Formula & Space group & Case & Method & Remark & Step dipole moment per period (positive if it lowers the work function) [D] \\
\hline
CoSi2 & - & open step edge parallel to [11-2] between (111) terraces, C1 (fluorite) structure, non-reconstructed stepped (375) surface, whole Si-Co-Si sandwich outermost, one-layer steps between 9.4 Å terraces, energetically most favourable edge in PBEsol halfway between the chemical potential limits, edge coordination down to 5 at Si, surplus of 1 Si per step period over crystal and terraces & PBEsol & such dipoles came out smaller than the few measured ones & 0.282 \\
TiN & Fm-3m & B step (close-packed, with a triangular microfacet) on the N-ended (111) surface, unreconstructed, one layer high, from the vicinal (331) surface with terraces 6.0 Å wide, second lowest-energy edge termination in PBEsol at midway chemical potentials, whose least coordinated atom is N with 2 neighbours, with 0.33 more N atoms per period than the crystal and its terraces would have & LDA on rescaled PBEsol geometries & such dipoles came out smaller than the few measured ones & -0.185 \\
NiSi2 & - & open step edge parallel to [11-2] between (111) terraces, C1 (fluorite) structure, non-reconstructed stepped (021) surface, whole Si-Ni-Si sandwich outermost, one-layer steps between 3.8 Å terraces, energetically most favourable edge in PBEsol halfway between the chemical potential limits, edge coordination down to 6 at Si, surplus of 1 Si per step period over crystal and terraces & r2SCAN+rVV10 on rescaled PBEsol geometries & such dipoles came out smaller than the few measured ones & -0.203 \\
cubic W & Im-3m & step edge parallel to [001] between (110) terraces, unreconstructed, monatomic step, from vicinal (310), terrace width 4.5 Å & r2SCAN+rVV10 on rescaled PBEsol geometries & such dipoles came out smaller than the few measured ones & 0.326 \\
ScAl3 & - & close-packed A-step edge (square microfacet) on the (111) face, L12 structure, unreconstructed, one layer high, from the vicinal (112) surface with terraces 6.7 Å wide, lowest-energy edge termination in PBEsol at midway chemical potentials, whose least coordinated atom is Sc with 7 neighbours, with 0.33 more Sc atoms per period than the crystal and its terraces would have & PBEsol & such dipoles came out smaller than the few measured ones & 0.528 \\
MoSi2 & - & step edge parallel to [1-10] between (110) terraces, C11b structure, unreconstructed, one layer high, from the vicinal (2 2 -1) surface with terraces 15.6 Å wide, lowest-energy edge termination in PBEsol at midway chemical potentials, whose least coordinated atom is Si with 5 neighbours, with 1 more Si atom per period than the crystal and its terraces would have & r2SCAN+rVV10 on rescaled PBEsol geometries & such dipoles came out smaller than the few measured ones & -0.187 \\
Rh & Fm-3m & step along [010] on the (100) surface, unreconstructed, one layer high, from the vicinal (301) surface with terraces 5.7 Å wide & RPBE on rescaled PBEsol geometries & such dipoles came out smaller than the few measured ones & 0.222 \\
cubic AlNi & Pm-3m & ledge along [011] on the (100) surface terminated by the Al layer, unreconstructed, one layer high, from the vicinal (3 -1 1) surface with terraces 6.1 Å wide, third lowest-energy edge termination in PBEsol at midway chemical potentials, whose least coordinated atom is Al with 4 neighbours, with 1 more Al atom per period than the crystal and its terraces would have & PBEsol & such dipoles came out smaller than the few measured ones & -0.267 \\
hexagonal Ru & P63/mmc & [-12-10]-oriented step edge, as found on vicinal surfaces inclined toward (0001), on the (10-11) face, single-height step modelled by the stepped (20-23) surface without reconstruction, terraces 10.8 Å across ending in two closely spaced planes, edge termination most favoured by PBEsol, whose most undercoordinated atom is 7-coordinate Ru & LDA on rescaled PBEsol geometries & such dipoles came out smaller than the few measured ones & 0.171 \\
cubic Cu & Fm-3m & close-packed B-type step (triangular microfacet) on the (111) surface, unreconstructed, monatomic step, from vicinal (221), terrace width 7.3 Å & LDA on rescaled PBEsol geometries & such dipoles came out smaller than the few measured ones & 0.140 \\
cubic Ta & Im-3m & step edge parallel to [001] between (110) terraces, unreconstructed, monatomic step, from vicinal (210), terrace width 7.0 Å & LDA on rescaled PBEsol geometries & such dipoles came out smaller than the few measured ones & 0.404 \\
cubic Ir & Fm-3m & close-packed B-type step (triangular microfacet) on the (111) surface, unreconstructed, monatomic step, from vicinal (331), terrace width 5.5 Å & PBEsol & such dipoles came out smaller than the few measured ones & 0.191 \\
cubic AlRu & Pm-3m & step edge parallel to [1-11] between (110) terraces, unreconstructed, monatomic step, from vicinal (3 2 -1), terrace width 6.1 Å & PBEsol & such dipoles came out smaller than the few measured ones & 0.102 \\
cubic Mo & Im-3m & step edge parallel to [-111] between (211) terraces, unreconstructed, monatomic step, from vicinal (523), terrace width 11.1 Å & PBEsol & such dipoles came out smaller than the few measured ones & -0.047 \\
hexagonal Co & P63/mmc & open step edge parallel to [1-100] between (0001) terraces, non-reconstructed (11-24) vicinal with single-height steps separating terraces of width 2.5 Å, per-step average over the alternating pair & PBEsol & such dipoles came out smaller than the few measured ones & 0.248 \\
WSi2 & - & step edge parallel to [001] between (110) terraces, C11b structure, unreconstructed, one layer high, from the vicinal (310) surface with terraces 4.5 Å wide & RPBE on rescaled PBEsol geometries & such dipoles came out smaller than the few measured ones & -0.401 \\